First-principles data

r²SCAN+rVV10 run on Ba16Hf8S35 (P1, no. 1) finished: net magnetic moment = 0.00 μB per atom
PBEsol run on ScTiTaOs4Al (P4/mmm), (201) surface finished: work function = 4.16 eV
r²SCAN+rVV10 run on BaAg2SiSe4 (I222, no. 23), elements: metals finished: energy of the cheapest swap of two unlike atoms = 1.23 eV
r²SCAN+rVV10 run on Mg27Te16Se7S4 (R3m, no. 160) finished: volume = 29.6 Å³ per atom
r²SCAN+rVV10 run on Ca3LaAsSe3 (I-43m) finished: volume = 26.9 Å³ per atom
HSE06 run on Mg3Ge2Te2 (P-3m1, no. 164) finished: calculated band gap = 0.24 eV
r2SCAN run on BaIrAs2 (C2/m) finished: bulk modulus = 81 GPa
r2SCAN run on NaHf2Ta4Bi2 (I4/mmm), (001) surface finished: work function = 2.20 eV
r2SCAN run on Fe19Ga3GeTe4 (Pmm2, no. 25) finished: shear modulus = 46 GPa, Young's modulus = 121 GPa
r2SCAN run on layered LiCoO2 (R-3m) finished: density = 5.12 g/cm³, energy above competing phases = -52 meV/atom, cohesive energy = 4.75 eV/atom [expt.: density = 5.1 g/cm³ (layered, theoretical density)]
r2SCAN run on GaZr2CS2 (P-3m1, no. 164) finished: formation energy = -1.16 eV per atom
r2SCAN run on W3Tc (Cmmm, no. 65) finished: volume = 15.5 Å³ per atom
r2SCAN run on Ca4MgIr2ICl (I4/mcm) (remark: the magnetic order is undecided) finished: largest atomic moment = 0.18 μB, magnetisation = 0.02 T, size of the spin polarisation at Fermi level = 33 %, lead of parallel spins over the best other order = 0.0 meV per magnetic atom
r²SCAN+D4 run on LaGeSe3 (P21/c, no. 14) finished: exfoliation energy = 29.1 meV/Å², exfoliation energy without the dispersion term = 15.3 meV/Å²
r²SCAN+rVV10 run on Sb(N3)3 (R-3, no. 148), (0001) face finished: ionization potential = 7.06 eV
r2SCAN run on NiAs-type CuSn (P63/mmc, no. 194) finished: density = 8.14 g/cm³, energy above competing phases = 11 meV/atom, cohesive energy = 3.57 eV/atom, states at Fermi level = 0.31 per eV per atom
r2SCAN run on Ti4GaGe (P-6), interstitial O finished: binding energy of one added O atom = 4.58 eV, volume that one added O atom takes up = 5.4 Å³, change of the cell's net moment with one O atom added = 0.70 μB
r2SCAN run on GdSiPN4 (I-4) finished: volume = 12.2 Å³ per atom
r2SCAN run on BaRh2Sn (P63/mmc, no. 194), (0001) face, different surface termination finished: surface energy = 0.84 J/m²
r²SCAN+rVV10 run on BiZn2O3(OH)3 (P21/m, no. 11) finished: calculated least direct gap = 1.46 eV
r2SCAN run on Zr35TaReAl17C18 (P3m1, no. 156) finished: calculated band gap = 0.00 eV
r2SCAN run on Sc4GeS2 (Cmcm, no. 63) finished: bulk modulus = 95 GPa
r²SCAN+D4 run on SbAsSeS2 (P21/c) finished: net magnetic moment = 0.00 μB per atom
r2SCAN run on Tl4RhRu3O14 (Pmma) (remark: the magnetic order is undecided) finished: net magnetic moment = 0.00 μB per atom